compound  symmetry  system  method  result
Ca2YAu3  Cmmm  -  hybrid DFT (HSE06)  average DOS within approximately ±0.4 eV of the Fermi level 0.515 states/eV per atom
Cd2Sn2As3P  Fmm2  -  DFT (PBEsol)  average DOS within approximately ±0.4 eV of the Fermi level 0.110 states/eV per atom; excess enthalpy over a mechanical mixture of P-4m2 CdSnAs2 and P-4m2 CdSnP2 1.832 meV atom⁻¹
Zr3CN2  P-6m2  -  hybrid DFT (HSE06)  average DOS within approximately ±0.4 eV of the Fermi level 0.210 states/eV per atom
Hf2FeIr  P4/mmm  Ru_{Fe}, 1 in 8  DFT (r2SCAN)  average DOS within approximately ±0.4 eV of the Fermi level 0.543 states/eV per atom; electron spin polarization in an energy window around EF 18.67 %; net spin magnetisation per cell 6.577 Bohr magnetons; largest on-site spin moment 1.762 Bohr magnetons
TiAu2  I4/mmm  Ge_{Ti}, 1 in 9  DFT (PBEsol)  average DOS within approximately ±0.4 eV of the Fermi level 0.653 states/eV per atom; electron spin polarization in an energy window around EF 13.13 %; net spin magnetisation per cell 1.693 Bohr magnetons; largest on-site spin moment 0.209 Bohr magnetons
TiTa2W5  I4/mmm  -  DFT (PBEsol)  average DOS within approximately ±0.4 eV of the Fermi level 0.816 states/eV per atom
Au7Cu2  P-31m  -  hybrid DFT (HSE06)  average DOS within approximately ±0.4 eV of the Fermi level 0.232 states/eV per atom
Y2Pt  Pnma  -  WC  average DOS within approximately ±0.4 eV of the Fermi level 0.938 states/eV per atom
Ag5Al3  C2/m  neutral Ag vacancy (site 2 of 3), 24-atom cell  r²SCAN+SOC  average DOS within approximately ±0.4 eV of the Fermi level 0.249 states/eV per atom
Mg2Sc3Ni3  P63/mcm  Au substituting for Ni, 1 in 12  DFT (PBEsol)  average DOS within approximately ±0.4 eV of the Fermi level 0.802 states/eV per atom
Mn8Ga3Ge  Amm2  -  DFT (PBEsol)  average DOS within approximately ±0.4 eV of the Fermi level 0.947 states/eV per atom; electron spin polarization in an energy window around EF 20.35 %; largest on-site spin moment 2.354 Bohr magnetons; excess enthalpy over a mechanical mixture of I4/mmm Mn2Ge and I4/mmm Mn2Ga -3.530 meV atom⁻¹
YSc3CNS2  C2/m  -  hybrid DFT (HSE06)  average DOS within approximately ±0.4 eV of the Fermi level 0.217 states/eV per atom; excess enthalpy over a mechanical mixture of P2/m Y4CNS2 and P2/m Sc4CNS2 42.03 meV atom⁻¹
Cr15Sb  I4_1/amd  far pair  DFT (PBEsol)  average DOS within approximately ±0.4 eV of the Fermi level 0.930 states/eV per atom
Hf3Zr4CN6  P1  O_{N} (site 1 of 6), 1 in 12  DFT (LDA)  average DOS within approximately ±0.4 eV of the Fermi level 0.296 states/eV per atom
TiTaPt2Al4  Pmm2  -  r²SCAN+SOC  average DOS within approximately ±0.4 eV of the Fermi level 0.577 states/eV per atom
Ir3Al4  C2/m  -  DFT (LDA)  average DOS within approximately ±0.4 eV of the Fermi level 0.390 states/eV per atom
Hf2Nb2VC5  R3m  W_{V}, 1 in 4  DFT (r2SCAN)  average DOS within approximately ±0.4 eV of the Fermi level 0.292 states/eV per atom
Fe5NiB6  Amm2  neutral Fe vacancy (site 1 of 3), 36-atom cell  BEEF-vdW  average DOS within approximately ±0.4 eV of the Fermi level 0.624 states/eV per atom; electron spin polarization in an energy window around EF -34.41 %; net spin magnetisation per cell 11.66 Bohr magnetons; largest on-site spin moment 1.223 Bohr magnetons
Ba5InSi2  I4/mcm  -  MS1  average DOS within approximately ±0.4 eV of the Fermi level 0.807 states/eV per atom
Ti2Pt2Pd  P4/mbm  neutral v_{Pd}, 30-atom cell  DFT (LDA)  average DOS within approximately ±0.4 eV of the Fermi level 0.816 states/eV per atom
SrCa3Zn  Cm  -  HSE03  average DOS within approximately ±0.4 eV of the Fermi level 0.927 states/eV per atom
La6As2SbBi3  P-1  -  DFT (r2SCAN)  average DOS within approximately ±0.4 eV of the Fermi level 0.136 states/eV per atom
Sc4BBrCl4  C2/m  neutral v_{Cl} (4-fold site), 30-atom cell  hybrid DFT (HSE06)  average DOS within approximately ±0.4 eV of the Fermi level 0.312 states/eV per atom
AuAg2In  I4/mmm  -  hybrid DFT (HSE06)  average DOS within approximately ±0.4 eV of the Fermi level 0.259 states/eV per atom
Mo2AlC  R3m  -  hybrid DFT (HSE06)  average DOS within approximately ±0.4 eV of the Fermi level 0.405 states/eV per atom
LaPd9In2  P4/mmm  Cd_{In}, 1 in 4  DFT (PBEsol)  average DOS within approximately ±0.4 eV of the Fermi level 0.723 states/eV per atom
Ra2HgAs2  P4/mbm  Si_{As}, 1 in 12  OFR2  average DOS within approximately ±0.4 eV of the Fermi level 0.422 states/eV per atom
TaNb2W2Si10  Fmmm  -  rMGGAC  average DOS within approximately ±0.4 eV of the Fermi level 0.209 states/eV per atom
Ta6Ga5  P6_3/mmc  neutral Ga_{i}, 44-atom cell  optPBE-vdW  average DOS within approximately ±0.4 eV of the Fermi level 0.389 states/eV per atom
NbMoAl6  C2/m  Ta_{Nb}, 1 in 4  DFT (PBEsol)  average DOS within approximately ±0.4 eV of the Fermi level 0.329 states/eV per atom; electron spin polarization in an energy window around EF 11.47 %; net spin magnetisation per cell 1.896 Bohr magnetons; largest on-site spin moment 0.373 Bohr magnetons
Ba2SrMg  P4/mmm  Ca substituting for Mg, 1 in 8  optPBE-vdW  average DOS within approximately ±0.4 eV of the Fermi level 1.354 states/eV per atom
Ge4C  P-1  Bi_{Ge} (site 1 of 4), 1 in 24  r²SCAN+SOC  average DOS within approximately ±0.4 eV of the Fermi level 0.112 states/eV per atom